[r2SCAN+rVV10] bare WC(0001), ending in W: surface d-band centre of W, referenced to the Fermi energy = 0.45 eV